Simulation summary

Compound; Symmetry; Method; Calculated band gap [eV]
Ba₄VN₄; P-1; DD-r2SCANH with spin-orbit coupling; 0.5